Calculated properties

Crystal; Space group; Case; Theory; Remark; Result
tetragonal ordered SrSe0.5S0.5; P4/mmm; (100) surface plane, half a plane of SrSe termination above SrS; r2SCAN+rVV10; -; surface energy 0.79 J/m²
triclinic ScPSe2S2; P-1; (001) surface plane, S termination above Se; r2SCAN+rVV10; -; calculated surface gap 1.62 eV
Mg2In2Se5; P-3m1; Al on Mg's site, in the growth that favours it most; r2SCAN+rVV10 with HSE06 band edges; -; defect formation energy E^f for a mid-gap Fermi level -0.31 eV
monoclinic Li2In2SiSe6; Cc; fluorine-for-selenium substitution, 4a site, fractional coordinates 0.46, 0.25, 0.3, growth limit where the defect forms most readily; r2SCAN+rVV10 with HSE06 band edges; -; "formation energy (charge +1, Fermi level at VBM) -0.34 eV; formation energy (charge -1, Fermi level at VBM) 3.91 eV"
hexagonal AcCl3; P63/m; magnesium-for-actinium substitution; r2SCAN+rVV10 with HSE06 band edges; -; "charge-state transition level (0/1−) referenced to the VBM 1.89 eV; charge-state transition level (0/1−) under the CBM 4.48 eV"
tetragonal HfSiO4; I41/amd; oxygen vacancy defect paired with a nitrogen-for-oxygen substitution; DFT (r2SCAN); "the host may rearrange around N_O–v_O(+7); N_O–v_O(+7) may not be converged; the host may rearrange around N_O–v_O(+6); N_O–v_O(+6) may not be converged"; charge-state transition level (7+/6+) referenced to the VBM -0.55 eV
rhombohedral Zn2GeO4; R-3; zinc vacancy diffusion, ion charge: 2, path: the easiest; HSE06 on a learned potential's paths; -; migration barrier 0.74 eV
chalcostibite-type CuSbSe2; -; antimony vacancy defect; hybrid DFT (HSE06); further charges may be stable; "charge-state transition level (1+/3−) referenced to the VBM 0.28 eV; charge-state transition level (1+/3−) under the CBM 0.93 eV"
monoclinic ZrO2; P21/c; interstitial oxygen paired with a tantalum-for-zirconium substitution; DFT (r2SCAN); -; "binding energy for (Ta_Zr-O_i)^2+ formed from Ta_Zr^1+ + O_i^1+ (positive = bound) -0.17 eV; binding energy for (Ta_Zr-O_i)^1- formed from Ta_Zr^1+ + O_i^2- (positive = bound) 0.41 eV"
W2B; I4/mcm; (101) surface, ending in W over B; DFT (r2SCAN); -; surface energy 3.50 J/m²
monoclinic AgZnGaSe3; Cm; (010) surface plane, AgZnGaSe3 termination above AgZnGaSe3; r2SCAN+rVV10; -; calculated surface gap 0.55 eV
monoclinic SrAg2MnV2O8; C2/c; (110) surface plane, O (out of AgVO2) termination above O, AgO, V, AgVO (out of AgVO2) and O, from the bulk band edges; hybrid DFT (HSE06); -; ionisation energy 7.21 eV
tetragonal Be(H2PO2)2; P41212; interstitial hydrogen, in equilibrium with the competing phases the host would decompose into; r2SCAN+rVV10 with HSE06 band edges; -; defect formation energy E^f for a mid-gap Fermi level 1.57 eV
cubic Ce3In; Pm-3m; rhodium dissolved at low concentration; DFT (r2SCAN); it replaces Ce; "solution energy at the solubility limit 1.19 eV; volume difference relative to the pure host -25.3 Å³ per solute atom; magnetic moment of the solute atom -0.1 μB"
Zr2CN; P4/mmm; (001) surface, ending in ZrC over ZrN; DFT (r2SCAN); -; work function φ 3.25 eV
triclinic Ni9O10; P-1; (1-10) surface plane, O termination above Ni, O, Ni and O; r2SCAN+U; -; tensile surface stress τ averaged over in-plane directions 0.9 N/m